compound & space group & case & method & remark & result \\
\hline
3C-SiC & F-43m & Ru on C's site & DD-RSH-CAM & a charge may not be stable & zero-phonon line energy E$_{ZPL}$ for capture of an electron by the defect with charge +1 1.49 eV; relaxation energy for electron capture in charge state +1 1.03 eV; average vibrational quantum for electron capture by a centre of charge +1 41 meV; classical barrier height E$_{b}$ for radiationless electron capture at defect charge +1 0.05 eV \\
the aqueous cleavage of the W-O bond of WO2(OH)-OWO2OH (a cluster model of WO3) by H2PO4⁻ & - & 3 further explicit waters, etchant at 1 mol/L, a path on which the metal first binds the new group & PBE0-D3(BJ)/SMD//B3LYP-D4 & this method missed its lab check; includes the metal's uptake of water; the metal may hold too few waters; forms with a further bridge, which can be much lower, were left out & ΔG of the reactant complex vs. separated reactants (25 °C) -52.9 kJ/mol; relative free energy of the pre-cleavage intermediate carrying a new non-aqua ligand on the metal (25 °C, sum of isolated reactants set to zero) -71.8 kJ/mol; ΔG‡(TS2) with respect to the separated reactants for W–O bond scission at 25 °C -31.7 kJ/mol; G$_{rel}$ of the product complex (25 °C, reference: infinitely separated reactants) -41.5 kJ/mol \\
gas-phase reaction CHCCHCCHCHO → CHCCHCCH + HCO & - & - & CCSD(T)//PBE0-D3(BJ) & not checked against measurements & reaction enthalpy Δ$_{r}$H at T = 298 K 292.6 kJ/mol \\
Ni(MeCp)2 adsorbed on bare Cu(111) & - & non-dissociative adsorption, θ = 1.14 nm⁻² & r2SCAN+rVV10 & this method missed its lab check & adsorption energy E$_{ads}$ (negative = exothermic) -1.12 eV \\
β-trisilicon tetranitride & - & Ta interstitial defect ($\mathrm{Ta_{i}}$), charge +2, spin 3/2, about S6 symmetry, nucleus: N with 3 Si at 1.72 to 1.74 Å, 3.28 Å from the atom with the most spin, mean of 6 alike & HSE06 & - & ¹⁴N isotropic hyperfine coupling constant 1.56 MHz; ¹⁴N anisotropic hyperfine constant b (A∥ = a + 2b) 0.46 MHz; C$_{Q}$(¹⁴N) -2.29 MHz; asymmetry parameter of the electric-field-gradient (EFG) tensor 0.12; spin density integrated over the atom's Voronoi cell 0.035 electrons; s-projected spin magnetization within the atom's PAW sphere 0.002 electrons \\
OH-terminated amorphous Al$_{2}$O$_{3}$ (7.2 OH nm⁻²) & - & MoO2Cl2 adsorbed on a full inhibitor layer of 1-octanethiol (bound by OctSH + OH* → C8H17S* + H2O; 4.5 per nm²), supercell area of 1.11 nm² & optB88-vdW//r2SCAN+rVV10 & not checked against measurements; one patch of a glass that a learned potential made; the slab has a lower form & energy of molecular adsorption, with negative values meaning bound -0.51 eV \\
wurtzite Al$_{0.75}$Sc$_{0.25}$N doped with 2.08% Lu on the cation sites & - & zero stress, one Al$_{35}$Sc$_{12}$LuN$_{48}$ special quasirandom structure (SQS) & r2SCAN+rVV10 & this method missed its lab check & piezoelectric coupling coefficient k$_{t}$^2 16.0 % \\
a free-standing (10-10) film of 6 cation layers cut from wurtzite (P63mc) GaN & - & 2×1 cell, with 2 HCl taken up on each face per 33 Å² cell & r2SCAN+rVV10 & not checked against measurements & mean cation–chlorine bond length for 1-fold coordinated surface chlorine 2.16 Å; average Bader charge q(Cl) at surface sites with 1 nearest-neighbour cation -0.59 e; average metal–nitrogen bond distance for surface N bonded to 4 cations 1.94 Å; average net atomic charge (Bader) of surface nitrogen with 4 cation neighbors -1.62 e; mean surface M–(μ_3-NH) distance 1.94 Å; avg. NH Bader charge (at the surface, bound to 3 cations) -1.06 e \\
gas-phase dissociative ionization e⁻ + Ru(MeCp)(NH2) → Ru(NH2)⁺ + MeCp + 2 e⁻ & - & - & B2GP-PLYP-D3(BJ)//ωB97X-D3(BJ) & not checked against measurements & thermochemical threshold at 0 K 12.09 eV \\
In-Ga-Zn oxide (amorphous, 3:2:1 metal atomic ratio) & - & O atom (bonded to 3 In; to 3 In and 1 Ga without the defect; 3.63 Å from the defect) at an O vacancy (charge +2; the missing O was bonded to 2 In and 1 Ga; nearest metals In at 2.2 Å, Ga at 2.3 Å, In at 2.6 Å, In at 3.0 Å and Ga at 3.4 Å) & r²SCAN & such values missed their lab check; a learned potential made the glass; the sign means little, as η is near 1 & C_Q (e²qQ/h) of ¹⁷O 4.47 MHz; EFG tensor asymmetry 0.94 \\
amorphous In-Ga oxide (In:Ga = 3:1) & - & O atom (bonded to 4 In at 2.12 to 2.40 Å), defect-free, quenched sample 4 & HSE06 on r2SCAN geometries & such values missed their lab check; a learned potential made the glass & C_Q (e²qQ/h) of ¹⁷O -3.09 MHz \\
charge-compensated Y/Sc co-doped polar orthorhombic ZrO$_{2}$ (Pca2_1) with Y on 6.25% and Sc on 6.25% of cation sites and vacancies on 3.12% of O sites & - & σ = 0, Zr$_{28}$Y$_{2}$Sc$_{2}$O$_{62}$ SQS (one configuration), lowest path found for P reversal of 32 f.u., no constraint on the path & r2SCAN+rVV10 & not checked against measurements; a more distorted form of the stress-free polar phase is lower & ferroelectric switching energy barrier 18.4 meV per formula unit \\